formula  symmetry  case  method  remark  result
methyl-terminated amorphous SiO2 with residual OH (2.8 Si-CH3 and 1.4 OH per nm²), a model of SiOCH  -  reaction O-H* + SiCl4 → O-SiCl3* + HCl, 10 Pa gas pressure, 1.45 nm² cell  transition-state theory on r2SCAN+rVV10  this method missed its lab check on sticking probabilities; one patch of a glass that a learned potential made; the slab may have a lower form  Arrhenius activation energy for reaction from the adsorbed state (250 °C) 0.96 eV; log10 of the prefactor of the reaction from the adsorbed state in s⁻¹ at 250 °C 11.3; log k (base 10, k in s⁻¹) for the surface reaction from the adsorbed state at 250 °C 2.1; log10 of the back-reaction rate constant in s⁻¹ at 250 °C -2.3; log10 of the reactive sticking coefficient at 250 °C -10.2
hydroxylated monoclinic HfO2(-111), with 2.3 terminal OH and 2.3 bridging OH per nm²  -  Cl atom (in Cl5Si2; bonded to Si, and to Hf of the surface; one of 2 alike) of reacted Si2Cl6 (split into Cl5Si2 (on Hf and O) and Cl (on Hf)), coverage 0.76 per nm²  r2SCAN ΔSCF on r2SCAN+rVV10 geometries  not checked against measurements; other products may be lower  Cl 2p3/2 binding energy shift relative to Cl bonded to Si in gas-phase Si2Cl6 -1.63 eV; initial-state part of BE(Cl 2p3/2) − BE(2p3/2 of Si-bonded Cl in Si2Cl6 gas) -0.26 eV; Cl 2p3/2 core-level shift minus its initial-state part, relative to Cl bonded to Si in gas-phase Si2Cl6 -1.37 eV
amorphous phase of HfSiO4  -  reaction Si-O + H2O → Si-OH + H-O of one molecule with one Si-O bond, reaction at Si in 4-fold O coordination, cleaving a representative 1.61 Å bond to O that is linked to 1 Si and 2 Hf at 96° and 159° to the cleaved bond  r2SCAN on r2SCAN+rVV10 geometries  barely checked against measurements; a learned potential made the glass; other bonds change too; probably about 0.2 eV too low, to judge by coupled cluster on molecules; the search is unsure in glasses with a metal; includes the molecule's move from another atom, where it may react more easily; the attacked bond doesn't fully break  ETS − E(lowest state of the molecule beside the bond) 1.09 eV
Cl-terminated Si(001)-(2×1)  -  band of the Ge-Si stretch of Si bonded to three Cl and Ge (mixed with the skeletal bend at Si bonded to three Cl and Ge; symmetric Si-Cl stretch of Cl bonded to Si; one mode per cell) at the reacting site after the step SiCl2(g) + Cl* → SiCl3* (at a surface Ge atom next to Si), cell covering 2.4 square nanometres  r2SCAN+rVV10  the product may have lower forms  harmonic wavenumber 324 1/cm
substitutional N at the O site in a-InGaZnO with In:Ga:Zn = 2:3:1  -  O site with initial bond lengths O–Ga = 1.88 and 2.02 Å, O–Zn = 2.12 Å, O–In = 2.22 Å  r2SCAN  a learned potential made the glass; not checked against measurements, and a related check on crystals missed; one site in one model  O vacancy filling energy relative to ½N2 (q = 0 empty, q = -1 filled, EF at the CBM, negative if exothermic) -0.62 eV; O vacancy filling energy relative to ½N2 (q = +2 empty, q = -1 filled, EF at the CBM, negative if exothermic) 0.22 eV
decomposition of adsorbed BHOH to adsorbed BH and adsorbed OH on the Mo(111) surface  -  -  RPBE//rev-vdW-DF2  not checked against measurements  energy of reaction with all species adsorbed separately -0.16 eV
alpha-TeO2  P41212  B on Te's site  r2SCAN  this charge state isn't settled  distance between B and its nearest neighbor O in the +1 charge state 1.35 Å; off-center displacement of B (charge state +1) 0.81 Å; distance between B and its nearest neighbor O in the -1 charge state 1.35 Å; off-center displacement of B (charge state -1) 1.34 Å; distance between B and its nearest neighbor O in the -3 charge state 1.37 Å; off-center displacement of B (charge state -3) 1.35 Å
gas-phase reaction Lu(NMe2)3 → LuH(NMe2)2 + MeN=CH2  -  -  ωB97M(2)//PBE0-D3(BJ)  not checked against measurements; the saddle lies below the separated products  ΔH‡ (298 K), one step 97.8 kJ mol⁻¹
monoclinic (P21/c) HfO2 with Lu on 6.25% of the cation sites and compensating vacancies on 1.56% of the O sites  -  clamped to the polar phase's (001) plane at 0% biaxial strain, in its own lowest orientation, one quasi-random Hf30Lu2O63 cell  LDA  not checked against measurements  shortest axis of the pseudocubic unit cell 4.987 Å; intermediate axis length of the pseudocubic unit cell 5.188 Å; long-axis lattice parameter of the pseudocubic cell 5.226 Å
SiH3SiH2 surface species on C54-TiSi2(131) with Si and Ti in the outermost layer (axis lengths a < b < c)  -  -  RPBE//rev-vdW-DF2  the same calculation in rev-vdW-DF2 missed its lab check; an adsorbate has partly split  ΔE_form (ref. SiH4(g) and H2(g)) -0.94 eV
wurtzite AlN with Mg on 4.17% of the cation sites and Ta on 2.08% of the cation sites  -  stress-free, one quasi-random Al45Mg2TaN48 cell  LDA  not checked against measurements  lattice constant a 3.108 Å; c lattice parameter 4.954 Å
dissociative ionization of gas-phase CoBr(CO) by electron impact to give Co(CO)⁺ + Br + 2e⁻  -  -  B2GP-PLYP-D3(BJ)//ωB97X-D3(BJ)  not checked against measurements  thermochemical threshold at 0 K 11.00 eV